r²SCAN+rVV10 gives lanthanum rhodium telluride (La6Rh3Te) [P21/m, monoclinic] an elongation of the equilibrium crystal shape of 1.13, a flatness of the minimum-surface-energy crystal shape of 1.265, a mean specific surface energy of the Wulff polyhedron of 0.83 J/m², a ΔE_f (5 nm particle) of -0.647 eV atom⁻¹ and an equilibrium crystal shape (ECS) sphericity Ψ of 0.92.

r2SCAN gives titanium platinum nitride (Ti2PtN) [Cmcm, orthorhombic] a volumetric mass density of 10.02 g/cm^3, an E_hull (compound itself excluded from the hull) of 22 meV/atom, a cohesive energy E_c of 6.41 eV atom⁻¹ and a D(E_F) of 0.46 per eV per atom.

r2SCAN predicts that Sn7Ge16WO48 [C2] has a formation energy per atom of -1.8 eV atom⁻¹.

r²SCAN+rVV10 gives ordered Hf0.75Zr0.25O2 [P1, triclinic] a net magnetization of 0.0 Bohr magnetons per atom.

r2SCAN gives tin arsenide (SnAs3) [R-3m, rhombohedral] a V/N of 24 Å³/atom.

G0W0 from r²SCAN, with the vacuum from r²SCAN predicts that the (100) surface of ThGeO4 [I41/amd] (against: GaAs) has a quasiparticle ionisation energy (IE) from G_0W_0 of 8.95 eV and an EA (G0W0) of 2.22 eV.

r2SCAN gives Ga2SiTe [I-42d] an elongation of the equilibrium crystal shape of 1.08, a flatness of the minimum-surface-energy crystal shape of 1, a largest {hkl} Wulff area fraction of 32.3 %, a mean specific surface energy of the Wulff polyhedron of 0.72 J/m² and an equilibrium crystal shape (ECS) sphericity Ψ of 0.97.

r2SCAN predicts that the (221) surface of praseodymium neodymium silicide (Pr2NdSi2) [P4/mbm, tetragonal] has a γ_surf of 1.1 J/m².

r2SCAN predicts that SrGeTeO6 [P312, trigonal] has a self-trapped electron level depth of 1.97 eV, a self-trapping energy E_ST for electrons of 0.45 eV and an E_ST (electron localised on a metal or metalloid) of 0.45 eV.

the study of adsorption in BEEF-vdW (on RPBE's structures) gives the (010) surface of niobium germanide (Nb5Ge) [Cmmm, orthorhombic] a BEEF-vdW ensemble uncertainty in the H adsorption energy of 0.06 eV.

r2SCAN gives Li2HgSiSe4 [I-42m, tetragonal] a net magnetization of 0.0 Bohr magnetons per atom.

r2SCAN predicts that Heusler Ni2MnSn has a shear modulus μ of 47 GPa and a modulus of elasticity of 128 GPa.

r²SCAN+rVV10 predicts that silver zinc indium telluride (AgZnInTe3) [Cm, monoclinic] has a volumetric mass density of 5.88 g/cm^3, an E_hull (compound itself excluded from the hull) of 14 meV/atom and a cohesive energy E_c of 2.88 eV atom⁻¹.

r²SCAN+rVV10 predicts that the (11-20) surface of HgGa4As4Se [R3m, rhombohedral] has an ionization potential of 5.3 eV.

r2SCAN gives chromium boride (Cr5B6) [Cmmm, orthorhombic] a bulk modulus of 253 GPa.

HSE06 predicts that zirconium tantalum nitride (ZrTaN3) [Pnma, orthorhombic] has a formation energy per atom of -1.3 eV atom⁻¹.